At the r2SCAN level, CaAg2Au4Ga (R-3m) shows a N(E$_F$) of 0.25 per eV per atom.
According to r2SCAN, NbTi$_6$Zn$_5$ (Cmmm) has a N(E$_F$) of 0.71 per eV per atom.